Calculated properties

[HSE06] Hg3W7As2S12 [P1]: heat of formation = -0.66 eV atom⁻¹
[linear response in PBEsol] Heusler Au2ZrIn [Fm-3m]: dimensionless e-ph coupling constant = 0.50
[PBEsol, harmonic] PaOsSn [P-62m], element: Sn: lowest non-acoustic phonon frequency at Γ using the PBEsol functional (negative values denote imaginary modes) = 75 cm^-1, PBEsol maximum zone-center phonon frequency without the nonanalytic term = 207 cm^-1, PBEsol frequency of the softest cell-doubling mode (negative values denote imaginary modes) = 42 cm^-1, most negative phonon frequency (PBEsol, 0 if no imaginary modes) = 0 cm^-1, upper edge of the PBEsol phonon spectrum = 224 cm^-1, average phonon frequency (PBEsol) = 120 cm^-1
[r2SCAN, of the electrons alone] SbBr2F [Cm]: optical birefringence = 0.306, index of refraction = 1.950
[r2SCAN+rVV10] PbSb2O6-type CaSb2O6 [P-31m]: heat of formation = -2.13 eV atom⁻¹
[r2SCAN] zircon-type yttrium arsenate: effective mass of electrons = 0.50 m_0
[r2SCAN] LiCa2Al3 [R-3m]: flat-surface solar absorptance = 34 %, quasi-static Q_LSPR (−ε1/ε2) at 250 nm = 0.87, reflectance at 250 nm = 57 %, light transmittance τv of a layer of thickness 10 nm under daylight illumination = 36 %
[HSE06] ordered Ga0.5Al0.5N [P-4m2]: heat of formation = -1.01 eV atom⁻¹